Simulation summary

gaseous AlH3(AsH3)⁺ (doublet, cation of: (arsine)trihydridoaluminium) was studied in ωB97X-D3(BJ), where its distance from the Al centre to the nearest ligand H atom equals 1.550 angstrom, its maximum centre-to-ligand Al–H distance equals 1.666 angstrom, its aluminum–arsenic distance equals 2.496 angstrom, its minimum As-Al-H angle equals 103 deg, its largest ∠As–Al–H equals 118 deg and its smallest H–Al–H bond angle equals 49 deg.
N2H4 adsorbed on bare Ru(0001) (coverage 0.99 per nm², intact) was studied in r2SCAN+rVV10, where its d<sub>min</sub>(N_ads-Ru_surf) equals 2.19 angstrom, its largest change in N-N bond length on adsorption equals 0.035 angstrom and its largest N-H bond length change upon adsorption equals 0.008 angstrom.
The reaction O-H* + Hf(MeCp)2Me2 → O-Hf(MeCp)Me2* + MeCpH (Hf(MeCp)2Me2 = dimethylbis(methylcyclopentadienyl)hafnium) at a full inhibitor layer of bis(dimethylamino)dimethylsilane (bound by SiMe2(NMe2)2 + H* → SiC4H12N* + C2H7N; 1.7 per nm²), less one molecule per cell, on a-HfO<sub>2</sub> with an OH site density of 6.7 sites/nm² (1.19 nm² surface unit cell, gas-phase pressure of 10 Pa) was studied in transition-state theory on r2SCAN+rVV10 (remark: not checked against measurements; a surface atom is drawn up, over an unknown barrier; an unconfirmed saddle; one patch of a glass that a learned potential made; with estimated vibrations), where its log₁₀ of the net reaction rate per surface site (s⁻¹) at 150 °C, side reactions ignored equals -16.8, its log₁₀ of the net reaction rate per surface site (s⁻¹) at 250 °C, side reactions ignored equals -13.8 and its log₁₀ of the net reaction rate per surface site (s⁻¹) at 350 °C, side reactions ignored equals -12.0.
Within harmonic transition-state theory on optB88-vdW//rev-vdW-DF2, cyclo[C(CH<sub>3</sub>)(SiCl)CHCHCHCH]* → cyclo[C(CH<sub>3</sub>)(Si)CHCHCHCH]* + Cl* on Si-terminated PtSi(011) (b < a < c) (remark: the same calculation in rev-vdW-DF2 missed its lab check on barriers) is found to have a log10 of the backward rate constant in site⁻¹ s⁻¹ at 300 °C and unit coverages of 7.4.
the reaction star-C4* → CCC* + C* on Si-terminated NbSi2(10-12) (star-C4: three bare carbon atoms around a fourth) was studied in r2SCAN+rVV10//rev-vdW-DF2 (remark: the same calculation in rev-vdW-DF2 missed its lab check; the surface itself rearranges), where its forward barrier E<sub>a</sub>,fwd, referenced to the adsorbed reactant equals 0.99 eV.
The reaction Mg-O + H2O → Mg-OH + H-O of one molecule with one Mg-O bond in a-MgAl<sub>2</sub>O<sub>4</sub> (at one 2.05 Å bond picked as typical, with the attacked Mg bonded to 5 O, and the leaving O to 3 Al and 1 Mg at angles of 96°, 111° and 114° to the bond, at the transition state) was studied in r2SCAN+rVV10 (remark: a learned potential made the glass; other bonds change too; the attacked bond doesn't fully break), where its partial charge of the attacked magnesium from Bader analysis equals 1.68 e, its net Bader charge on the departing O equals -1.59 e, its Bader charge of the molecule-derived O equals -1.44 e and its net atomic charge of the transferred H from Bader analysis equals 0.63 e.
An O atom (bonded to 3 In and 1 Zn; 3.76 Å from the defect) at interstitial H (charge -1; as a hydroxyl; nearest metals Zn at 2.4 Å, Zn at 2.6 Å, In at 2.8 Å, In at 2.8 Å and In at 2.9 Å) in amorphous InGaZnO<sub>4</sub> was studied in HSE06 on r2SCAN geometries (remark: such values missed their lab check; a learned potential made the glass; it may ionize in a larger cell; metals trap two of the electrons, and in HSE06 such forms are almost never as stable as charge +1), where its C_Q(¹⁷O) equals 3.98 MHz.
Within r2SCAN+rVV10//rev-vdW-DF2, CH<sub>3</sub>NC(CH<sub>3</sub>)NCH<sub>2</sub> on Co/Si-terminated CoSi(100) with 6.8 preadsorbed SiCl per nm² (cell cross-section 1.17 nm^2) (remark: the same calculation in rev-vdW-DF2 missed its lab check on clean surfaces; the layer rearranges into a higher form than its reference, and a lower one may exist; an adsorbed state may be short-lived; the layer has a lower arrangement that the search missed; the slab's lower magnetic state isn't used) is found to have a ΔE<sub>ads</sub> (negative for stable adsorption) of -2.17 eV and a change in adsorbate binding energy from the clean surface (positive = weakened, negative = strengthened) of 1.24 eV.
An O atom (in Cl2HMoO2; bonded to Mo) of reacted MoO2Cl2 (split into Cl2MoO (on H and Si) and O (on Si)) on Si(111):H with a single H on every topmost Si atom (0.87 nm⁻² coverage) was studied in HSE06 ΔSCF on r2SCAN+rVV10 geometries (remark: its lab check passed, but had no case like this; other products may be lower; less sure, as electrons probably drifted into a level that the hole pulls down), where its O 1s binding energy (referenced to the vacuum level of the adsorbate-free surface, calibrated to one measured line) equals 535.58 eV.
aqueous C3H6NO2⁻ (singlet; ligand, in any protonation state: L-alaninate) was studied in B3LYP-D4/C-PCM with no outer waters, where its max. harmonic vib. freq. equals 3556 cm⁻¹.
Within HSE06 on r2SCAN+rVV10 geometries, wurtzite AlN with 16.7% Sc on the cation sublattice ((0001) film, +2% biaxial strain, Al<sub>40</sub>Sc<sub>8</sub>N<sub>48</sub> SQS cell, homogeneous polarization switching via the h-BN-like structure) is found to have a theoretical band gap E<sub>g</sub> (at the transition state) of 3.24 eV.
The reaction C5H7O2* + NH3 → Hacac + NH2* at a full inhibitor layer of acetylacetone (enol) (bound by Hacac → C5H7O2* + ½ H2; 2.7 per nm²) on bare Cu(111) (1.48 nm² cell, gas at 10 Pa) was studied in transition-state theory on optB88-vdW//r2SCAN+rVV10 (remark: r2SCAN+rVV10 missed its lab check on layers' densities and losses; includes a rearrangement of the surface; other bonds change too), where its Arrhenius activation energy for reaction from the adsorbed state (250 °C) equals 0.79 eV and its log10 of the first-order rate constant for reaction of the adsorbed species, in s⁻¹, at 250 °C equals 5.5.
Within ωB97M-V//ωB97X-D3(BJ), the gas-phase ion-pair formation e⁻ + MoEtCl → MoCl⁻ + C2H5⁺ + e⁻ (remark: not checked against measurements; a ground state's spin is unsure) is found to have a reaction threshold energy from thermochemistry at 0 K of 9.34 eV.
Within CCSD(T) with measured sublimation enthalpies, the reaction Rh(acac)(cod)(g) + 63/4 O2(g) → Rh(s) + 11 CO2(g) + 2 CO(g) + 19/2 H2O(g) (acac: acetylacetonate, cod: 1,5-cyclooctadiene) is found to have a Δ<sub>r</sub>H(298 K) of -68.71 eV.
Within r2SCAN+rVV10, a surface Si atom (bonded to 4 Ni, and to Cl and Ti of the adsorbate; level with the adsorbate-free surface's top heavy atom; one of 2 alike) beside reacted TiCl4 (split into Cl3Ti (on Ni and Si) and Cl (on Si)) on clean NiSi(010) slab (Miller indices referred to the Pnma cell with b shortest) (0.89 nm⁻² coverage) (remark: the thin slab distorts; the surface is metastable, as it has a lower form; other products may be lower) is found to have a shortest Si-Ni bond distance of 2.29 angstrom, a max. Si-Ni bond distance of 2.55 angstrom, a silicon–chlorine bond distance to the adsorbate of 2.20 angstrom and a silicon–titanium bond distance to the adsorbate of 2.68 angstrom.
an in-plane Se divacancy in free-standing monolayer 2H-WSe<sub>2</sub> was studied in r2SCAN+rVV10, where its stable charge state at midgap Fermi level equals 0.00 e.